First-principles data

PBEsol ΔSCF on r2SCAN+rVV10 geometries run on bare monoclinic HfO2(001), surface Hf atom (bonded to 4 O and 2 H, and to Si of the adsorbate; 0.8 Å below the adsorbate-free surface's top heavy atom) beside intact adsorbed Si2H6, coverage 0.95 per nm² (remark: its lab check passed, but had no case like this; the surface is metastable, as it has a lower form; at best metastable, as a reacted form is lower; a bond of the surface opens; less sure for a transition metal in a compound) finished: core-level Hf 4f7/2 binding-energy shift (relative to the substrate's own line) = -0.17 eV